Calculated properties

| crystal | case | method | remark | result |
|---|---|---|---|---|
| polar o-ZrO<sub>2</sub> co-doped on the cation sublattice with Y (6.25%) and W (3.12%) | unstressed, disorder represented by a single Zr<sub>29</sub>Y<sub>2</sub>WO<sub>64</sub> quasirandom cell | DFT-HSE06 | - | one third of the trace of the static dielectric tensor at fixed strain 25.9; static k value along the long a-axis at fixed strain 21.4; constant-strain static dielectric constant, b-axis component 28.2; static dielectric constant along the polar c axis at fixed strain 28.0 |
| anatase TiO<sub>2</sub> co-doped with 1 Dy and 1 Ta on Ti sites per 16 formula units | lowest-energy configuration found, relaxed to zero stress, space group P1, parent anatase axes with a ≤ b, single domain at 0 K and constant strain | r2SCAN+rVV10 with PBEsol's Born charges and ε∞ | this method missed its lab check; the cell is polar, so this may be a frozen ferroelectric's response | ⟨ε<sub>s</sub>⟩ 47.0; static dielectric constant ε<sub>0</sub> in the a direction 53.9; static κ along the b axis 60.1; static permittivity parallel to the c axis 27.1 |